reaction [Ru(H$_2$O)$_6$]²⁺ + CH$_2$N$_5$⁻ ⇌ [Ru(CH$_2$N$_5$)(H$_2$O)$_5$]⁺ + H$_2$O in aqueous solution, ligand, in any protonation state: 5-aminotetrazolate / ωB97M-V/SMD//B3LYP-D4 with 12 explicit outer waters (remark: this method missed its lab check; the method's mean absolute error on like measurements is 1.8 log units; a structure keeps a stray imaginary mode) / log10 of the stability constant at 25 °C: 9.7 / standard Gibbs free energy change for the reaction at 25 °C: -55.6 kJ/mol
amorphous SiO2 with 4.1 OH per nm², band of the O-H stretch of hydrogen-bonded OH bonded to Si (the higher in wavenumber of 2 such; 2 modes per cell), 1.5 nm² cell / PBEsol (remark: such values missed their lab check in r2SCAN+rVV10; one small patch, and a learned potential made the glass) / intensity-weighted mean harmonic frequency: 3381 cm^-1
clean Mo(110) surface versus an a-TiO$_2$ surface with 4.1 OH groups per nm², initial uptake of MoCl5 after the inhibitor 3-hexyne (100 Pa; a full layer wherever it stays), precursor pressure of 10 Pa / transition-state theory on r²SCAN+rVV10 (no better than guessing on published processes) (remark: this method missed its lab check on sticking probabilities; first steps on ideal surfaces, not a film's selectivity; one patch of a glass that a learned potential made; this approach missed its lab check on selectivity; uptake on Mo(110) is rough; uptake on TiO2 is rough) / log10(R_Mo(110)/R_TiO$_2$) for uptake at 250 °C: 0.0
fluorinated β-Ga2O3(010), with 11.6 F per nm², top Ga atom (originally bonded to 3 F and 2 O) carrying 2 Br (the surface has 2 F fewer), 1.37 nm² cell / r²SCAN+rVV10 (remark: a state may be metastable; the surface is metastable, as it has a lower form) / Bader net atomic charge (NAC) of Ga: 1.85 e / total Bader charge of the ligands: -0.86 e / outward movement of the Ga atom: 0.07 Å / shortest surface bond of the Ga atom: 1.85 Å / number of bonds anchoring the gallium atom to the surface that remain: 3
TiC (titanium(IV) carbide) [Fm$\bar{3}$m], vacancy-mediated migration of manganese, substitutional on the C site, paired with V_C / RPBE on r²SCAN geometries (remark: not checked against measurements; a lower path may be missing; activation energies built on it missed their lab check) / activation energy for migration in three dimensions: 1.31 eV / energy of the highest solute–vacancy exchange transition state above the lowest-energy solute–vacancy pair: 0.76 eV
AlN (aluminium nitride) [P6$_3$mc], Ga substituting for Al at a c-type threading screw dislocation (TSD), pure screw, b = [0001] along its own line, minimum-energy core found, single defect in a cell 10.0 Å long along the line / r²SCAN / distance between Ga and its closest neighboring atom at the core, charge 0: 1.96 Å / Löwdin charge on Ga at the dislocation core in charge state 0: 0.87 e / separation between the most favourable binding site and the centre of the dislocation core in charge state 0: 2.2 Å / excess Voronoi cell volume in the defect-free core at its preferred segregation site (charge state 0): 18.8 %
corundum (aluminum(III) oxide), defect pair of a magnesium-for-aluminum substitution and a hydrogen interstitial defect (Mg$_{Al}$–H$_{i}$), charge -1, spin 1/2, about C3 symmetry, nucleus: Al with 6 O at 1.86 to 1.98 Å, 3.66 Å from the atom with the most spin, mean of 3 alike / r²SCAN on HSE06 geometries (remark: this charge is never the stable one) / ²⁷Al nuclear quadrupole coupling constant (NQCC): 1.96 MHz / N↑ − N↓ in the atom's Voronoi cell: 0.002 electrons
otherwise clean Si(001)-2×1, reaction SH* → S* + H* (decomposition of an adsorbed fragment; the group's H moves to a surface Si atom that is two bonds from its site, and its S atom bonds to a surface Si atom that is two bonds from its site) at the two atoms of one dimer (Si-SH and Si-H), 2.36 nm² cell / rev-vdW-DF2//r²SCAN+rVV10 (remark: not checked against measurements; its electronic state is in doubt) / energy of reaction: -0.17 eV
BAs (boron monoarsenide) [F$\bar{4}$3m], under uniaxial tension along [100], all other stress components relaxed / r²SCAN / volumetric strain at a tensile strain of 30%: 27.5 % / volumetric strain at a tensile strain of 32.5%: 29.8 % / volumetric strain at a tensile strain of 35%: 32.3 % / volumetric strain at a tensile strain of 37.5%: 33.7 %
adsorbed tantalum cluster of 4 atoms on clean monoclinic HfO$_2$($\bar{1}$11), most stable configuration found, no reaction with the surface / rev-vdW-DF2 (remark: the same calculation in r2SCAN+rVV10 missed its lab check) / energy per metal atom referenced to the bulk phase of the metal: 2.46 eV / cluster binding energy per atom with respect to atoms in vacuum (> 0 if bound): 5.80 eV
InGaZnO$_4$ in the amorphous state, Zn atom (neighbours O at 1.90, 1.97 and 2.03 Å; H at 1.65 Å; nearest metal Ga at 2.97 Å; 1.65 Å from the defect) at an O vacancy holding two H (charge +2; as one H on metal and a hydroxyl; the missing O was bonded to 3 In and 1 Zn; nearest metals Zn at 1.7 Å, In at 2.2 Å, In at 2.3 Å, In at 2.5 Å and Zn at 3.0 Å) / r²SCAN ΔSCF (remark: not checked against measurements; a learned potential made the glass; without the cell's charged background, about 0.2 eV higher per unit of positive charge) / Zn 2p XPS binding energy shift vs. the mean over Zn atoms in the defect-free film: 0.52 eV
rutile GeO2 [P42/mnm], vacancy of O, in its lowest form at each charge / DD-r²SCAN (remark: not checked against measurements) / relaxation volume ΔV$_{rel}$ of the 0 charge state: 1.4 Å^3 / slope of the defect formation energy versus biaxial strain in the (001) plane (tensile positive) for charge state 0: -124 meV/% / dE_f/dε (uniaxial stress ∥ [100], tensile ε > 0, q = 0): -33 meV/%
clean Ru(0001), reaction MoO2Cl2 → MoOCl2* + O* at a full inhibitor layer of acetic acid (bound by AcOH → C2H3O2* + ½ H2; 7.6 per nm²), less one molecule per cell,, simulation cell cross-section 1.57 nm² / r²SCAN+rVV10 (remark: not checked against measurements; an unconfirmed saddle; the adsorbed precursor is ionized, so this holds only at about one per cell) / reaction barrier from the adsorbed state: 0.29 eV
bare (101)-oriented anatase TiO$_2$ substrate, ordered monolayer of the carboxylic acid C11H5F17O2 (R-COOH → RCOO* + H*, R = 1H,1H,2H,2H-perfluorodecyl, H* on a surface anion) / BEEF-vdW on rev-vdW-DF2 geometries (remark: this kind of calculation missed its lab check) / optimal packing density among 2.07, 2.58 and 3.45 (lowest energy per molecule): 3.45 molecules/nm²
amorphous In-Ga-Zn-O (In:Ga:Zn = 1:1:4), O atom (bonded to 2 In and 2 Zn; 3.02 Å from the defect) at interstitial H (charge +1; as a hydroxyl; nearest metals In at 2.5 Å, Zn at 2.5 Å, Zn at 2.5 Å, Zn at 2.7 Å and In at 2.8 Å) / r²SCAN (remark: such values missed their lab check; a learned potential made the glass; includes a lasting rearrangement of the glass) / ¹⁷O quadrupolar coupling constant C_Q: -2.59 MHz / quadrupolar asymmetry parameter η$_Q$: 0.48
dangling bond on a Ga atom back-bonded to two As and one O, near the interface between Al$_2$O$_3$ and In$_{0.5}$Ga$_{0.5}$As(001) terminated by cations, 0.5 Å into the In0.5Ga0.5As from interface 2, the lower cation-terminated (001) face of In0.5Ga0.5As against Al2O3, total charge 0, reaction: Ga-H + H2O → Ga-OH + H2 / HISS (remark: one path at one site in one model; an end point may not be fully relaxed; more than one step, with one saddle converged; not checked against measurements) / energy of the activated complex (ref. charge-neutral passivated site alone and free H$_2$O): 0.58 eV
MoF4 adsorbed on Mo/Si-terminated tetragonal MoSi2(110) / detailed balance with unit sticking on r²SCAN+rVV10//rev-vdW-DF2 (remark: the same calculation in rev-vdW-DF2 missed its lab check on binding energies) / base-10 logarithm of the desorption rate constant in s⁻¹ at 200 °C: -23.2 / base-10 logarithm of the desorption rate constant in s⁻¹ at 300 °C: -15.9 / base-10 logarithm of the desorption rate constant in s⁻¹ at 400 °C: -10.7
rutile SnO2 [P42/mnm], Al on Sn's site next to F on O's site, in its lowest form at each charge / HSE06 (remark: the supercell may bias an open shell's anisotropy; not checked against measurements) / lowest eigenvalue of the elastic dipole tensor in charge state +1, with the Fermi level at the VBM (positive for lattice expansion): -16.7 eV / second-largest principal value of the elastic dipole tensor P$_{ij}$ at q = +1 with the Fermi level at the valence band edge (positive sign for expansion): -10.4 eV / most positive principal value of the elastic dipole tensor for charge state +1, Fermi level pinned at the VBM (positive for an expansive defect): 2.6 eV
O vacancy in the vicinity of the a-InGaZnO$_4$/a-HfO$_2$ interface, a-InGaZnO$_4$ side, 2.8 Å from interface 2, local coordination 1 Ga + 2 In + 1 Zn, Fermi level at the valence band maximum of a-InGaZnO$_4$, O$_2$ molecule reference / HSE06 (remark: one site in one model; the defect moves or rebonds away from this site; not converged with the cell's size; a lower structure may be missing; not checked against measurements) / defect formation energy E$_f$ for q = +2: -2.52 eV
amorphous sp² network of BN, one He atom, at the bottleneck of one cell, in a ring of 8 B and 8 N atoms, centered 2.03 Å from the nearest atom of the unperturbed glass, shortest contact He–B 2.17 Å / r²SCAN+rVV10 (remark: the glass is a bond-switching model) / hop length: 6.0 Å / net displacement of the most displaced host atom in the barrier-crossing event: 0.1 Å / diffusion barrier of that individual hop from its less stable site, with coarser settings: 0.21 eV / diffusion barrier of that individual hop from its more stable site, with coarser settings: 0.42 eV
gas-phase dissociative ionization e⁻ + Ta(NtBu)(OH)2 → Ta(NtBu)(OH)⁺ + OH + 2 e⁻ / B2GP-PLYP-D3(BJ)//ωB97X-D3(BJ) (remark: not checked against measurements) / thermochemical threshold at 0 K: 11.99 eV
wurtzite Al0.67Sc0.33N with Y on 8.33% of the cation sites, (0001) film at +2% biaxial strain, one quasi-random Al28Sc16Y4N48 cell, uniform polarization reversal through the layered hexagonal structure / r²SCAN+rVV10 (remark: not checked against measurements) / ferroelectric switching barrier: 117.7 meV per formula unit / total energy change on polarization reversal with the dopant configuration frozen: 3.1 meV per formula unit
clean W(110), reaction Hhfac → C5HF6O2* + H* (by C-H scission; Hhfac = hexafluoroacetylacetone (enol)), simulation cell cross-section 1.13 nm² / rev-vdW-DF2//r²SCAN+rVV10 (remark: not checked against measurements) / final-state energy with products adsorbed, relative to reactants at infinite separation: -3.53 eV
α-AlF$_3$(11$\bar{2}$0), ligand transfer F* + Si(CH3)4 → CH3* + SiF(CH3)3, which hands CH3 to a top Al atom (originally bonded to 5 F), 1.39 nm^2 surface supercell / RPBE//r²SCAN+rVV10 (remark: not checked against measurements) / adsorption energy of the reactant in the initial state, negative when bound: 0.17 eV / reaction energy from the separated reactants to the separated products: 0.26 eV / E(adsorbed products) − E(separated reactants): 0.48 eV / E$_{des}$(product): -0.21 eV
reaction Ir(EtCp)(cod)* → Ir(cod)* + (EtCp)* on Ir(111) precovered with 5.0 O per nm², 1.61 nm² cell, cod: 1,5-cyclooctadiene / RPBE//rev-vdW-DF2 (remark: the saddle is mainly another motion than the bond's breaking) / forward barrier E$_a$,fwd, referenced to the adsorbed reactant: 1.68 eV
gaseous WO / ωB97M-V//PBE0-D3(BJ) (remark: spin-orbit coupling is treated only roughly; a ground state's spin is unsure) / E$_{BS}$(M$_S$ = 0) − E(S = 1): 38.8 kJ/mol
the gas-phase dissociation SnHBr2 → SnBr2 + H / r²SCAN-D4//ωB97X-D3(BJ) (remark: not checked against measurements) / bond dissociation energy at 0 K: 1.18 eV
layered hexagonal ZnO alloyed with Mg (16.7% of the cation sublattice), flat layers imposed, 0% biaxial strain relative to the wurtzite phase's (0001) plane, one Zn$_{40}$Mg$_8$O$_{48}$ SQS cell / r²SCAN+rVV10 (remark: not checked against measurements) / cell parameter a: 3.232 Å / c-axis length: 4.770 Å
one silver atom incorporated on the ruthenium sublattice of RuAl at 4.3 Å below the aluminum-terminated (100) face / rev-vdW-DF2 / Ag height above the topmost atoms of the clean surface: -4.28 Å / off-site relaxation distance of silver: 0.02 Å / r(Ag–nearest Al): 2.69 Å / r(Ag–nearest Ru): 2.95 Å / Bader charge of the silver atom: -0.99 e / Δr$_{max}$ (host atoms): 0.12 Å
the reaction SiCl2N(CH3)2* → SiClN(CH3)2* + Cl* on Si-terminated CoSi2(111) / harmonic transition-state theory on rev-vdW-DF2 (remark: this method missed its lab check on barriers) / log10 of the forward rate constant in s⁻¹ at 200 °C: 7.2 / log10 of the forward rate constant in s⁻¹ at 300 °C: 8.3 / log10 of the forward rate constant in s⁻¹ at 400 °C: 9.0 / log10 of the site-normalized backward rate constant in s⁻¹ at unit coverages, 300 °C: 10.6
GaAs (gallium monoarsenide) [F$\bar{4}$3m], under isotropic tensile stress / r²SCAN / length of the most stretched Ga–As bond at 10% mean linear strain: 2.701 Å / length of the most stretched Ga–As bond at 12% mean linear strain: 2.750 Å / length of the most stretched Ga–As bond at 14% mean linear strain: 2.799 Å / length of the most stretched Ga–As bond at 16% mean linear strain: 2.848 Å / length of the most stretched Ga–As bond at 18% mean linear strain: 2.897 Å
stack of MoSe2, MoSe2 and WSe2 (bottom to top) in AbA BaB CbC stacking, anion positions in capital letters, lowest plane first, strained to remove the lattice mismatch / r²SCAN+rVV10 (remark: not checked against measurements) / van der Waals gap between the facing atomic planes of layers 1 and 2 from the bottom: 3.250 Å / van der Waals gap between the facing atomic planes of layers 2 and 3 from the bottom: 3.260 Å